## unsupported 8-cation-layer (011) slab cleaved from ferroelectric o-HfO2 (Pca21), polar c axis, -3% in-plane biaxial strain, unpassivated
LDA on r2SCAN+rVV10 geometries results
remark: not checked against measurements; it may have no barrier to the lower form; only metastable
vacuum level difference between the polar faces (positive minus negative): -1.25 eV

## a bilayer of α-In2Se3 (fourfold side down) on α-In2Se3 (fourfold side up) sliding from AcBbA BcCaB to AcBbA CaAbC stacking, under a vertical pressure of 0.5 GPa, sites lettered from the bottom, anions in capitals
LDA results
remark: not checked against measurements; a layer's own planes slip at some shifts, so it may keep its form only by symmetry
formation energy of a shear domain wall within the FK model: 0.745 eV/nm
tensile domain-wall energy per unit length in the FK model: 1.387 eV/nm
tensile DW width (FK model): 5.38 nm

## pair of neutral Cd and Cs atoms in vacuum, energy: CM frame, scattering: classical, potential: repulsive part, state: lowest found
scalar-relativistic r2SCAN results
remark: not checked against measurements
transport cross section at 100 eV: 5.71 Å²
transport cross section at 300 eV: 3.65 Å²
transport cross section at 1000 eV: 2.08 Å²
transport cross section at 3000 eV: 1.12 Å²

## PtCu3 (space group Pm-3m)
r2SCAN results
remark: not checked against measurements
λ_ep: 0.128
electron–phonon transport coupling parameter: 0.136
logarithmic average phonon frequency ω_log: 15.1 meV

## adsorbed Cu monomer on a pseudomorphic Ag double layer on Mo(110)
transition-state theory on PBEsol with r2SCAN+rVV10's prefactor results
remark: not checked against measurements; the added element's arrangement is assumed; the prefactor is assumed, and may be tenfold off
rate per path of the adatom exchange mechanism with a surface-layer atom at 25 °C: 0.061 s⁻¹
rate per path of the adatom exchange mechanism with a surface-layer atom at 100 °C: 35 s⁻¹
rate per path of the adatom exchange mechanism with a surface-layer atom at 250 °C: 48000 s⁻¹
rate per path of the adatom exchange mechanism with a surface-layer atom at 400 °C: 2.6e+06 s⁻¹

## clean W(110) surface, reaction [C2H3O2]* + Hf(MeCp)2Me(OMe) → Me* + [C2H3O2]Hf(MeCp)2(OMe)* (Hf(MeCp)2Me(OMe) = methoxo(methyl)bis(methylcyclopentadienyl)hafnium) at a full inhibitor layer of acetic acid (bound by AcOH → C2H3O2* + ½ H2; 7.4 per nm²), less one molecule per cell,, supercell area 1.48 nm², p_gas = 10 Pa
transition-state theory on r2SCAN+rVV10 results
remark: not checked against measurements; from a constrained structure, not a true saddle; the final products' energy is unknown; with estimated vibrations
log10 of the net rate per site in s⁻¹ at 150 °C, ignoring competing reactions: -50.7
log10 of the net rate per site in s⁻¹ at 250 °C, ignoring competing reactions: -42.0
log10 of the net rate per site in s⁻¹ at 350 °C, ignoring competing reactions: -36.1

## cubic In2O3 (space group Ia-3) in which Si replaces 3.12% of the In atoms (9.5×10²⁰ cm⁻³), charge-neutral periodic doping, site bonded to 6 oxygen atoms, cell fixed to the undoped r2SCAN lattice, dopant site symmetry -3, no spin-orbit interaction
HSE06 on r2SCAN geometries results
remark: not checked against measurements; another form is close in energy, and other methods may prefer it
Fermi level relative to the conduction band minimum of the undoped host at the same electron concentration with a jellium background: 1.230 eV

## asymmetric 46.8° grain boundary (1 -12 8)/(14 -3 2) (Σ19) in fcc Rh
r2SCAN results
V_exc per unit area: 0.25 Å
nearest-neighbor Rh-Rh distance (shortest): 2.46 Å

## InGaZnO4 (space group P2/m), interstitial O, Ga and Zn ordered in rows, charge -1, spin 1/2, about Cs symmetry, nucleus: In with 6 O at 2.12 to 2.24 Å, 5.96 Å from the atom with the most spin, mean of 2 alike
HSE06 results
remark: this charge is never the stable one; the state is in doubt; the isotropic part lacks core polarization
¹¹⁵In HFC tensor principal value closest to zero: -7.79 MHz
intermediate-magnitude principal value of the ¹¹⁵In hyperfine tensor: -10.4 MHz
largest-magnitude principal value of the ¹¹⁵In hyperfine tensor: -10.7 MHz

## YCo2B2 (space group I4/mmm), (111) top surface, current along [1-10], single crystal with fully diffuse surfaces
r2SCAN + a Boltzmann size-effect model results
remark: not checked against measurements; its bulk resistivity comes from a calculation that missed its lab check
electrical resistivity as a 5 nm thin film at 295 K: 35.7 micro-ohm cm
electrical resistivity as a 10 nm thin film at 295 K: 24.9 micro-ohm cm
electrical resistivity as a 20 nm thin film at 295 K: 19.4 micro-ohm cm

## clean TiN(100) surface, reaction Mo(PhEt)2 → C16H19Mo* + H* (by C-H scission, on the surface's metal atoms; Mo(PhEt)2 = bis(ethylbenzene)molybdenum) at a full inhibitor layer of 3-hexyne (bound by hexyne → C6H9* + ½ H2; 2.8 per nm²), less one molecule per cell,, 1.78 nm² of surface per supercell
optB88-vdW//r2SCAN+rVV10 results
remark: not checked against measurements; a spectator ligand has slipped on or left its metal; a structure isn't fully relaxed
reaction energy from the separated reactants to the adsorbed products: 0.11 eV

## monoclinic ZrO2(-111), hydroxylated (4.5 bridging OH per nm²), reaction [C6H5N]H* + Ru(EtCp)2 → [C6H5N]Ru(EtCp)* + EtCpH (Ru(EtCp)2 = bis(ethylcyclopentadienyl)ruthenium) at a full inhibitor layer of aniline (bound by aniline + OH* → C6H6N* + H2O; 2.3 per nm²), less one molecule per cell,, 1.33 nm² of surface per supercell
HSE06-D3(BJ)//r2SCAN+rVV10 results
remark: not checked against measurements
apparent barrier (transition state vs. separated reactants): 1.88 eV
transition-state energy relative to the adsorbed state: 3.33 eV
reaction energy from the separated reactants to the adsorbed products: 1.36 eV
reaction energy to the fully separated products, referenced to the separated reactants: 0.90 eV

## Σ13 (320)[001] symmetric tilt grain boundary in diamond-cubic C
PBEsol results
remark: not checked against measurements
specific grain boundary energy: 3.684 J m-2

## alpha-quartz SiO2 (space group No. 154), Si self-interstitial, net magnetization 0 μB (q = +2), 1 μB (q = +1), metastable geometry for q = +2
r2SCAN results
remark: one vibration describes it poorly; the carrier changes its orbital on the way; such barriers missed their lab check, and real ones can be far lower
ΔE_b for e⁻ capture (Marcus), initial charge state +2: 0.25 eV
classical hole trapping barrier from configuration-coordinate potential energy curves, defect charge +1 before capture: 0.08 eV
Marcus activation energy for hole capture by the defect in charge state +1: 0.02 eV

## AlN(0001) with 75% NH2 and 25% NH3 on the top-layer Al sites, Si atom (in Cl3Si; bonded to 3 Cl, and to N of the surface) of reacted SiCl4 (split into Cl3H2NSi (with NH2 from the slab, with no bond to the surface) and Cl (on Al)), adsorbate coverage of 1.00 per nm²
r2SCAN ΔSCF on r2SCAN+rVV10 geometries results
remark: not checked against measurements; the slab has an unscreened polarization field; other products may be lower
XPS chemical shift of Si 2p3/2 vs. Si bonded to 4 Cl in SiCl4(g): -2.52 eV
initial-state Si 2p3/2 chemical shift referenced to Si bonded to 4 Cl atoms in the free SiCl4 molecule: -1.75 eV
electronic relaxation part of the silicon 2p3/2 XPS shift, referenced to Si attached to 4 Cl in SiCl4 vapour: -0.77 eV

## sapphire (Al2O3), complex formed by F on the O site and Ge on the Al site, charge 0, atom: Al with 5 O at 1.80 to 1.99 Å and 1 F at 1.91 Å, 1.9 Å from the defect
HSE06 ΔSCF on r2SCAN geometries results
remark: such values missed their lab check, which had only other elements
Al 2p binding energy shift with respect to the pristine bulk: 0.42 eV